r²SCAN+rVV10 gives polar orthorhombic Hf0.5Zr0.5O2 (space group Pca2_1) with 12.5% of the cations replaced by Al and 6.25% by W (zero pressure, one Hf13Zr13Al4W2O64 SQS) a mean Bader charge of Al of 2.60 e, a mean Bader charge of Hf of 2.73 e, a mean Bader charge of Zr of 2.69 e, a mean Bader charge of W of 3.12 e and a mean Bader charge of O of -1.36 e.
a collision-limit estimate on ωB97M(2)//PBE0-D3(BJ) gives the gas-phase reaction Ti(NMe2)(OiPr)3 → Ti(NMe2)(OiPr)2 + OiPr (remark: not checked against measurements) a log10 of an upper bound on the high-pressure rate constant in s⁻¹ (200 °C) of -25.8, a log10 of an upper bound on the high-pressure rate constant in s⁻¹ (300 °C) of -17.7 and a log10 of an upper bound on the high-pressure rate constant in s⁻¹ (400 °C) of -12.0.
transition-state theory on r²SCAN+rVV10 predicts that one N2 molecule in fluorosilicate glass (SiOF) with 7 atomic percent fluorine (model composition Si36F8O68) (at the bottleneck found in one amorphous cell, encircled by 9 Si and 9 O atoms, centered 1.68 Å from the closest unperturbed network atom, N and F making the closest contact at 2.48 Å) (remark: not checked against measurements; the glass is a bond-switching model; uncertain by an order of magnitude or more; a real film may be far more permeable) has a log10 of the permeability in mol/(m s Pa) (that cell's, dilute gas, 25 °C) of -31.4, a log10 of the permeability in mol/(m s Pa) (that cell's, dilute gas, 200 °C) of -25.4, a log10 of the permeability in mol/(m s Pa) (that cell's, dilute gas, 400 °C) of -22.3 and a log10 of the permeability in mol/(m s Pa) (that cell's, dilute gas, 900 °C) of -19.0.
r²SCAN predicts that an O vacancy (charge +1; the missing O was bonded to 2 In, 1 Ga and 1 Zn; nearest metals Ga at 1.5 Å, Zn at 2.0 Å, In at 2.1 Å, In at 2.6 Å and Zn at 3.3 Å) in amorphous InGaZnO4 generated with a cooling rate of 3 K/ps (remark: not checked against measurements; a learned potential made the glass; this form is never the stable one in HSE06) has a standard deviation of the whole ESR pattern from In, Ga and H hyperfine splittings of 46.1 mT, a standard deviation of the whole ESR pattern from In, Ga and H hyperfine splittings (without the nucleus that adds most) of 14.8 mT and a participation ratio of the spin (as a share of a cell of about 170 atoms) of 0.056.
ωB97M(2)//PBE0-D3(BJ) predicts that the gas-phase reaction Ir(iPr-amd)3 + H2O → Ir(OH)(iPr-amd)2 + HiPr-amd (iPr-amd: N,N'-diisopropylacetamidinato) (remark: not checked against measurements; the saddle lies below the separated products; the barrier from the reactants' complex may be much higher) has an activation enthalpy at 298 K (one step, from separated reactants) of 92.5 kJ/mol.
r²SCAN with HSE06 band edges predicts that Y at the Sc position (YSc) in cubic scandium sesquioxide [Ia-3] (at the 24d position, 6 × O at ⟨d⟩ = 2.12 Å) has an only stable charge of 0.00 e.
r²SCAN+rVV10 predicts that a freestanding (001)-oriented Hf0.5Zr0.5O2 thin film 6 cation layers thick, cut from the ferroelectric orthorhombic Pca2_1 phase (c is the polar axis, cation planes alternate between Hf and Zr, top and bottom surfaces each gain 1 HCl per cell (26 Å²), face names follow the as-cut polarization) (remark: not checked against measurements; the film left that phase as it relaxed, and what it became depends on the search) has a change from the bulk in the spacing between cation layers 1 and 2 (counted from the polarization's positive face) of -8.8 %, a change from the bulk in the spacing between cation layers 2 and 3 (counted from the polarization's positive face) of 12.0 %, a change from the bulk in the spacing between cation layers 3 and 4 (counted from the polarization's positive face) of -9.1 %, a change from the bulk in the spacing between cation layers 4 and 5 (counted from the polarization's positive face) of 12.0 % and a change from the bulk in the spacing between cation layers 5 and 6 (counted from the polarization's positive face) of -8.8 %.
ωB97M-V//PBE0-D3(BJ) predicts that the gas-phase reaction TaF4(NHMe) → TaHF4 + HN=CH2 (remark: not checked against measurements; the saddle lies below the separated products) has an activation enthalpy at 298 K (one step) of 196.0 kJ/mol, a Gibbs energy of activation at 298 K and 1 bar (one step) of 198 kJ/mol, a Gibbs energy of activation at 500 K and 1 bar (one step) of 199 kJ/mol and a Gibbs energy of activation at 700 K and 1 bar (one step) of 201 kJ/mol.
LAK on r²SCAN geometries predicts that an In atom (bonded to 5 O at 2.02 to 2.55 Å) in amorphous In-Ga-Zn oxide (In:Ga:Zn = 3:1:1) (defect-free, quenched sample 1) (remark: such values missed their lab check, which had only other elements; a learned potential made the glass; the sign means little, as η is near 1) has a quadrupole coupling C_Q of ¹¹⁵In of -318 MHz.
ωB97X-D3(BJ) predicts that the gas-phase reaction Al(CH3CH(CH3)O)(CH3)2 + Si(OCH3)(OSiH3)3 → Al(OSi(OSiH3)3)(CH3)2 + CH3CH(CH3)OCH3 (second reactant: a molecular model of a methoxy group; surface modeled: silica) has a C-O distance (new bond in the second product) of 1.41 Å, a C-O Mayer bond order (new bond in the second product) of 0.94 and a Hirshfeld charge on the C at the reaction site in the second product of -0.04 e.
r²SCAN+rVV10 predicts that 3-hexyne adsorbed on Ru(0001), with a quarter layer of O in hcp hollows (2×2) (not dissociated, surface concentration 0.99E14 cm-2) (remark: not checked against measurements) has an adsorption energy (negative if bound) of -3.28 eV.
RPBE + Boltzmann transport gives intermetallic YAu2 [I4/mmm] (remark: the same calculation in r2SCAN missed its lab check) a phonon-limited resistivity at 373 K (along a) of 16.7 μΩ cm, a phonon-limited resistivity at 373 K (along c) of 12.2 μΩ cm and a phonon-limited resistivity at 373 K (averaged over directions) of 14.9 μΩ cm.
rev-vdW-DF2 gives the reaction cyclo[CH2CH2CHCHCH]* → CpH* + H* on Si-terminated C54-TiSi2(111) (remark: this method missed its lab check) an activation barrier from the adsorbed reactant of 0.75 eV.
PBEsol + Boltzmann transport predicts that intermetallic LuGa3 [Pm-3m] (remark: the same calculation in r2SCAN missed its lab check) has a phonon-limited resistivity at 295 K of 11.6 μΩ cm, a phonon-limited resistivity at 373 K of 14.7 μΩ cm and a phonon-limited resistivity at 673 K of 26.1 μΩ cm.
r²SCAN gives vacancy-mediated Si diffusion in tantalum(IV) carbide (TaC) [Fm-3m] (Ta-site substitutional–vacancy pair, vacancy also on the Ta site) (remark: not checked against measurements) a solute-vacancy binding energy (positive if they attract) of 0.15 eV.
HSE06 ΔSCF on r²SCAN+rVV10 geometries predicts that an F atom (bonded to C, and to Al of the surface) of intact adsorbed hexafluorobutadiene on pristine α-Al2O3(0001) (coverage = 0.73/nm2) (remark: its lab check passed, but had no case like this) has a core-level F 1s binding energy (from the vacuum level of the adsorbate-free surface, calibrated to one measured line) of 693.37 eV.
rev-vdW-DF2 gives adsorbed CH2CH on Ir(111) with preadsorbed C at 3.9 atoms/nm² (surface cell area 1.03 nm²) (remark: this method missed its lab check on clean surfaces; an adsorbed state may be short-lived; the search may have missed a lower arrangement of the layer) a change in adsorption energy from the clean surface (positive if weaker) of 0.37 eV.
LDA gives Co occupying Si sites at a symmetric tilt boundary in C11b MoSi2 (boundary plane (112), tilt axis [1-10]) (areal solute density 1.22 atoms/nm²) (remark: the functionals differ on the solute's moment) a magnetic moment of the Co solute of 0.11 μB.
r²SCAN+rVV10 predicts that polar orthorhombic (Pca21) ZrO2 with Ba on 3.12% of the cation sites and compensating vacancies on 1.56% of the O sites ((001) film at 0% biaxial strain, one quasi-random Zr31BaO63 cell, uniform polarization reversal with the polar and spacer layers swapping roles) (remark: not checked against measurements) has a switching barrier of 55.3 meV per formula unit, an energy of the reversed state relative to the start, with the dopants left in place of 29.2 meV per formula unit and a spontaneous polarization (half the charge switched along c) of 48.7 μC/cm².
PBE0-D3(BJ)/SMD//B3LYP-D4 with 12 explicit outer waters predicts that the aqueous-phase deprotonation reaction [Ru(C3H4N2)(H2O)5]²⁺ → [Ru(C3H4N2)(OH)(H2O)4]⁺ + H⁺ (ligand, in any protonation state: pyrazole) (remark: the same calculation in ωB97M-V/SMD missed its lab check; the method's mean absolute error on like measurements is 2.2 log units) has a pKa at 25 °C of 6.2.
ωB97M-V//ωB97X-D3(BJ) gives dissociative electron capture by gaseous HCNH to form the NH⁻ anion and neutral CH (parent molecule: iminomethyl radical) (remark: not checked against measurements) a thermochemical threshold energy at 0 K of 6.67 eV.
HSE predicts that Ni at the Hf position (NiHf) in monoclinic hafnium(IV) oxide [P2_1/c] (spin-polarized, total moment 1 μB at charge state -1 and 2 μB at charge state -2) (remark: the spin is unsure; the host also self-traps holes; such energies were too low in their lab check) has a vertical emission energy if radiative (hole capture at charge -2) of 0.40 eV and a vertical photoionization energy (hole release from charge -1) of 2.72 eV.
r²SCAN gives an O atom (neighbours In at 2.04 Å (which has 5 O), In at 2.07 Å (5 O), In at 2.08 Å (5 O)) in amorphous multicomponent oxide with In, Ga and Zn cations in a mole ratio of 3:1:2 (pristine structure from quench run 3) (remark: not checked against measurements; a learned potential made the glass) an initial-state O 1s binding-energy shift (relative to its element's mean in the defect-free film) of -0.43 eV.
r²SCAN+rVV10 predicts that the reaction Bi (second layer) + Si (top layer) → Bi (top layer) + Si (second layer) (direct exchange between the top two layers; the two bonded atoms swap places directly, with no adatom or vacancy to help) on clean Si(001)-2×1 with −3.0% in-plane biaxial strain (2.22 nm² surface cell) (remark: not checked against measurements) has an activation barrier (from an intermediate) of 0.52 eV and a reverse barrier of 1.99 eV.